First-principles data

Crystal, Symmetry, System, Method, Remark, Result
tetragonal LaSc3N4, P4/mmm, -, HSE06, -, computed band gap 0.00 eV
trigonal MgCd2S3, P-3m1, -1% biaxial strain in the (0001) plane, PET-OMAD-S (machine-learned potential), -, volume 18.8 Å³ per atom
MgCd2Hg2Te5, R3m, -1% biaxial strain in the (0001) plane, r2SCAN, without LO-TO splitting, highest phonon wavenumber at q = 0 (without LO–TO splitting) 261 cm^-1
tetragonal Ag2HgSiTe4, I-42m, -, SevenNet-l3i5 (machine-learned potential), -, volume 32.7 Å³ per atom
rhombohedral Al2B2P3Sb, R3m, -, PET-MAD-S 1.6 (machine-learned potential), -, Voigt–Reuss–Hill shear modulus 63.56 GPa; E_Hill 156.7 GPa; C11 188.2 GPa; C12 52.45 GPa; C13 41.13 GPa; C33 234.7 GPa
Sc2HfAu2, P-3m1, -, SCAN, -, DOS within ~0.2 eV of EF 0.849 states/eV per atom
hexagonal AgCu, P6_3/mmc, on the lattice of SnCu, M06-SX, -, computed band gap 0.00 eV
monoclinic MgCu2GeTe3Se, Cm, -, PET-OMAD-S (machine-learned potential), -, ΔEf -0.28 eV atom⁻¹
CaFeRuGe2, I-4m2, -, PET-OMat-S (machine-learned potential), without LO-TO splitting, highest phonon wavenumber at q = 0 (without LO–TO splitting) 275 cm^-1
orthorhombic ordered Sr0.25Ca0.75Te0.5S0.5, Cmmm, -1.5% biaxial strain in the (001) plane, r2SCANh+SOC, -, computed direct band gap 2.530 eV
rhombohedral H4PbNCl3, R3, -, PBEsol, -, "C13 23.47 GPa; C33 40.19 GPa; C44 9.46 GPa; Hill-averaged Poisson ratio 0.392; aggregate compressional wave velocity VP 3.397 km s⁻¹; speed of sound (shear waves, polycrystal) 1.430 km s⁻¹"
orthorhombic MoPt2, Immm, -, MEAM (force field), without LO-TO splitting, highest phonon wavenumber at q = 0 (without LO–TO splitting) 210 cm^-1
rhombohedral CaNi2Ga, R-3m, -, PBEsol, -, volume 17.5 Å³ per atom
tetragonal ZrRu2Ge, P4/mmm, -, GAM, -, ΔEf -0.67 eV atom⁻¹
InTi5, P-6m2, at 10 GPa, PBEsol, -, DOS within ~0.2 eV of EF 0.956 states/eV per atom
tetragonal TaSbO5, P4/n, -, PBEsol, -, directional harmonic mean hole mass ⟨1/mh*⟩⁻¹ 2.533 m_e; Voigt–Reuss–Hill shear modulus 43.57 GPa; E_Hill 105.8 GPa; C11 96.89 GPa; C12 15.92 GPa; C13 43.72 GPa
tetragonal Ir2PdGa, P4/mmm, -, PBEsol+DMFT, -, maximum dynamically screened moment of a d shell in the paramagnetic state 0.041 μB; largest instantaneous d-shell moment m_inst 0.847 μB; quasi-particle mass in units of the bare band mass 1.020
tetragonal YScSb, P4/nmm, -, mBEEF, -, ΔEf -0.96 eV atom⁻¹
orthorhombic KIn2, Imma, -, PBEsol, -, "DOS within ~0.2 eV of EF 0.591 states/eV per atom; Voigt–Reuss–Hill shear modulus 11.46 GPa; E_Hill 29.73 GPa; Hill-averaged Poisson ratio 0.297; aggregate compressional wave velocity VP 2.876 km s⁻¹; speed of sound (shear waves, polycrystal) 1.545 km s⁻¹"
cubic CaMgTl2, Fm-3m, -, SevenNet-l3i5 (machine-learned potential), -, ΔEf -0.28 eV atom⁻¹
tetragonal InHf2Ti, P4/mmm, -, r2SCAN+SOC, -, volume 20.8 Å³ per atom
ScGaAl2N4, P-42m, -, WC, -, directional harmonic mean hole mass ⟨1/mh*⟩⁻¹ 2.980 m_e
trigonal Au2Zn3, P-3m1, -, PBEsol, -, volume 16.9 Å³ per atom
orthorhombic Sn2Se, Cmcm, at 2 GPa, r2SCAN+rVV10, without LO-TO splitting, highest phonon wavenumber at q = 0 (without LO–TO splitting) 226 cm^-1